First-principles data

At the r²SCAN+rVV10 level, monoclinic Ba₅WN₅ (barium tungsten nitride) (C2/m, no. 12) shows a distance to the next valence band of 0.80 eV. At the r²SCAN+rVV10 level, triclinic C₂H₄N₆O₄ (P1̄, no. 2) shows a distance to the next valence band of 0.02 eV. At the r²SCAN+rVV10 level, Ba2SnS4 (Pna21) shows a distance to the next valence band of 0.00 eV. According to r2SCAN, trigonal Rb₃SrPb₂F₉ (rubidium strontium lead fluoride) (P3̄m1, no. 164) has a distance to the next valence band of 1.75 eV. At the r²SCAN+rVV10 level, monoclinic Na₃Pb₂PaSe₆ (sodium lead protactinium selenide) (C2/m, no. 12) shows a distance to the next valence band of 0.41 eV. According to r²SCAN+rVV10, triclinic C₁₃H₁₄FIN₂ (P1̄, no. 2) has a distance to the next valence band of 0.10 eV. According to r²SCAN+rVV10, monoclinic RbGeCl₂F (P2₁/m, no. 11) has a distance to the next valence band of 0.00 eV. At the r2SCAN level, orthorhombic barium orthoborate (Pnnm, no. 58) shows a distance to the next valence band of 0.08 eV. According to r²SCAN+rVV10, monoclinic C₃H₅CdCl₃N₂ (C2/c, no. 15) has a distance to the next valence band of 0.00 eV. At the r²SCAN+rVV10 level, triclinic C₁₆H₁₄N₂O₃ (P1̄, no. 2) shows a distance to the next valence band of 0.00 eV. According to r2SCAN, Tl2Cu2HfS4 (C2/m) has a distance to the next valence band of 0.28 eV. According to r²SCAN+rVV10, hexagonal WMo₃Se₈ (tungsten molybdenum selenide) (P6̄m2, no. 187) has a distance to the next valence band of 0.07 eV.